Simulation summary

gas-phase dissociative ionization e⁻ + W(vinyl)F5 → W(vinyl)F4⁺ + F + 2 e⁻ | B2GP-PLYP-D3(BJ)//ωB97X-D3(BJ) (remark: not checked against measurements) | thermodynamic threshold (T = 0 K): 12.38 eV
gas-phase ion-pair dissociation e⁻ + RuI2(CO)3 → RuI(CO)3⁺ + I⁻ + e⁻ | B2GP-PLYP-D3(BJ)//ωB97X-D3(BJ) (remark: not checked against measurements) | thermodynamic threshold (T = 0 K): 7.04 eV
gas-phase dissociative electron attachment e⁻ + Pd(allyl)F → PdF + allyl⁻ | B2GP-PLYP-D3(BJ)//ωB97X-D3(BJ) (remark: not checked against measurements) | thermodynamic threshold (T = 0 K): 2.61 eV
electron-impact polar dissociation of Ge(NH2) gas to NH2⁻ + Ge⁺ | CCSD(T)//ωB97X-D3(BJ) (remark: not checked against measurements) | thermodynamic threshold (T = 0 K): 10.69 eV
dissociative electron attachment to gas-phase TiCl(OH) yielding Ti(OH)⁻ + Cl | PBE0-D3(BJ)//ωB97X-D3(BJ) (remark: not checked against measurements) | thermodynamic threshold (T = 0 K): 4.47 eV
gas-phase dissociative ionization e⁻ + Ni(CO)3(NMe3) → Ni(CO)2(NMe3)⁺ + CO + 2 e⁻ | B2GP-PLYP-D3(BJ)//ωB97X-D3(BJ) (remark: not checked against measurements; the double hybrid and the other functionals disagree) | thermodynamic threshold (T = 0 K): 9.67 eV
gas-phase ion-pair formation e⁻ + Hf(EtCp)(NMe2) → Hf(EtCp)⁺ + NMe2⁻ + e⁻ | B2GP-PLYP-D3(BJ)//ωB97X-D3(BJ) (remark: not checked against measurements; a ground state's spin is unsure) | thermodynamic threshold (T = 0 K): 9.30 eV
the gas-phase dissociative ionization e⁻ + Bi(NH2)3 → Bi(NH2)2 + NH2⁺ + 2 e⁻ | CCSD(T)//ωB97X-D3(BJ) (remark: not checked against measurements) | thermodynamic threshold (T = 0 K): 13.63 eV
gas-phase DI channel e⁻ + IrBr(CO)2 → 2e⁻ + Ir(CO)2⁺ + Br | B2GP-PLYP-D3(BJ)//ωB97X-D3(BJ) (remark: not checked against measurements; a ground state's spin is unsure) | thermodynamic threshold (T = 0 K): 12.02 eV
gas-phase dissociative ionization e⁻ + ZnMe(NC4H8) → ZnMe⁺ + NC4H8 + 2 e⁻, ligand: pyrrolidino | ωB97M-V//ωB97X-D3(BJ) (remark: not checked against measurements) | thermodynamic threshold (T = 0 K): 10.17 eV
reaction Ni(O2CH)(g) + e⁻ → Ni⁺(g) + O2CH(g) + 2e⁻ | CCSD(T)//ωB97X-D3(BJ) (remark: not checked against measurements) | thermodynamic threshold (T = 0 K): 12.00 eV
gas-phase dissociative electron attachment e⁻ + Ga(allyl)3 → Ga(allyl)2⁻ + allyl | r2SCAN-D4//ωB97X-D3(BJ) (remark: not checked against measurements) | thermodynamic threshold (T = 0 K): 0.54 eV
dissociative ionization of gaseous SbCl4 into SbCl3 + Cl⁺ + 2 e⁻ by electron impact | r2SCAN-D4//ωB97X-D3(BJ) (remark: not checked against measurements) | thermodynamic threshold (T = 0 K): 14.13 eV
gas-phase ion-pair formation e⁻ + ScH(OMe)2 → ScH(OMe)⁺ + OCH3⁻ + e⁻ | r2SCAN-D4//ωB97X-D3(BJ) (remark: not checked against measurements) | thermodynamic threshold (T = 0 K): 9.48 eV
gas-phase dissociative ionization e⁻ + Bi(vinyl)3 → Bi(vinyl)2⁺ + C2H3 + 2 e⁻ | B2GP-PLYP-D3(BJ)//ωB97X-D3(BJ) (remark: not checked against measurements) | thermodynamic threshold (T = 0 K): 9.32 eV
the gas-phase dissociative ionization e⁻ + AlH2(nBu) → AlH2⁺ + nBu + 2 e⁻ | CCSD(T)//ωB97X-D3(BJ) (remark: not checked against measurements) | thermodynamic threshold (T = 0 K): 10.43 eV
FeCl(CO)2⁻ formation from gaseous FeCl(CO)3 by electron-induced dipolar dissociation with loss of CO⁺ | PBE0-D3(BJ)//ωB97X-D3(BJ) (remark: not checked against measurements; the double hybrid and the other functionals disagree; a ground state's spin is unsure) | thermodynamic threshold (T = 0 K): 12.66 eV
gas-phase ion-pair formation e⁻ + n-C3F7 → CF3CF2CF⁺ (rearranged) + F⁻ + e⁻, parent molecule: heptafluoropropyl radical | ωB97M-V//ωB97X-D3(BJ) (remark: not checked against measurements) | thermodynamic threshold (T = 0 K): 10.48 eV
electron-impact cracking of HfCl2(OH) gas to HfCl2⁺ + OH + 2e⁻ | PBE0-D3(BJ)//ωB97X-D3(BJ) (remark: not checked against measurements) | thermodynamic threshold (T = 0 K): 13.05 eV
the gas-phase dissociative electron attachment e⁻ + LuMe3 → LuMe2⁻ + CH3 | r2SCAN-D4//ωB97X-D3(BJ) (remark: not checked against measurements) | thermodynamic threshold (T = 0 K): 1.83 eV
electron-induced cleavage of a free Se(NCO)2 molecule into neutral Se(NCO), the NCO⁺ fragment ion and 2 outgoing electrons | PBE0-D3(BJ)//ωB97X-D3(BJ) (remark: not checked against measurements) | thermodynamic threshold (T = 0 K): 14.20 eV
gas-phase DI channel e⁻ + CrF3 → 2e⁻ + CrF2⁺ + F | r2SCAN-D4//ωB97X-D3(BJ) (remark: not checked against measurements) | thermodynamic threshold (T = 0 K): 14.49 eV
the gas-phase dissociative electron attachment e⁻ + n-C5H12 → CH3CH2CH2CH2CH2 + H⁻, parent molecule: pentane | CCSD(T)//ωB97X-D3(BJ) (remark: not checked against measurements) | thermodynamic threshold (T = 0 K): 3.58 eV
gas-phase DEA pathway of NbF5(OH2) with NbF5⁻ as the ionic fragment and H2O as the neutral fragment | B2GP-PLYP-D3(BJ)//ωB97X-D3(BJ) (remark: not checked against measurements) | thermodynamic threshold (T = 0 K): -1.05 eV